DFT results

According to r²SCAN+rVV10, XeF2 adsorbed on amorphous Al2O3 with 7.2 F per nm² (coverage 0.90 per nm², reacted: split into Xe (unbound) and 2 × F (on Al), 2 Xe-F bonds opened) (remark: not checked against measurements; one small patch, and a learned potential made the glass; the surface is metastable, as it has a lower form; other products may be lower) has a reactive chemisorption energy, gas-phase reference (negative = exothermic) of -3.10 eV.

At the ωB97M-V//r²SCAN+rVV10 level, SiMe3Cl adsorbed on bare monoclinic HfO2(001) (coverage 0.95 per nm², reacted: split into SiC3H9 (on O) and Cl (on Hf), 1 Si-Cl bond opened) (remark: not checked against measurements; the surface is metastable, as it has a lower form; other products may be lower) shows a reactive chemisorption energy, gas-phase reference (negative = exothermic) of -3.21 eV.

At the rev-vdW-DF2//r²SCAN+rVV10 level, AlHMe2 adsorbed on Si(100)-(2×1), with one H on each dimer atom (coverage 0.85 per nm², reacted: 1 of its H on 1 Si, its Al on 1 Si, inserted into a surface bond, and in the surface 1 Si-Si bond opened) (remark: not checked against measurements; counts from the monomer, though the vapour can be largely dimers; other products may be lower) shows a reactive chemisorption energy, gas-phase reference (negative = exothermic) of -0.77 eV.

According to RPBE-D3//r²SCAN+rVV10, atomic O adsorbed on amorphous SiO2 with 4.1 Si-CH3 per nm² (coverage 0.69 per nm², reacted: CH3O (with CH3 from the surface, on Si)) (remark: not checked against measurements; one small patch, and a learned potential made the glass; other products may be lower) has a reactive chemisorption energy, gas-phase reference (negative = exothermic) of -5.20 eV.

According to vdW-DF2, Si(nPr)Cl3 adsorbed on bare β-Mo2N(001) (coverage 0.69 per nm², reacted: split into SiC3H7Cl2 (on Mo) and Cl (on Mo), 1 Si-Cl bond opened) (remark: the same calculation in r2SCAN+rVV10 missed its lab check; the surface is metastable, as it has a lower form; other products may be lower) has a reactive chemisorption energy, gas-phase reference (negative = exothermic) of -2.90 eV.

At the HSE06-D3//r²SCAN+rVV10 level, acetic acid adsorbed on bare bixbyite In2O3(111) (coverage 0.56 per nm², reacted: split into C2H3O2 (on In) and H (on O), 1 O-H bond opened) (remark: other products may be lower) shows a reactive chemisorption energy, gas-phase reference (negative = exothermic) of -2.63 eV.